According to r2SCAN on HSE06 geometries, a nearest-neighbor Zn<sub>Si</sub>–Cu<sub>i</sub> pair in Si (charge +1, spin 1, about C3v symmetry, nucleus: Si with 1 Zn at 2.27 Å and 3 Si at 2.33 Å, 4.11 Å from the atom with the most spin) (remark: the ground state is unsure; probably depends on the cell's size; the isotropic part lacks core polarization) has an A<sub>iso</sub>(²⁹Si) of 2.93 MHz and an anisotropic part b of the silicon-29 hyperfine interaction (where A∥ = a + 2b) of 0.90 MHz.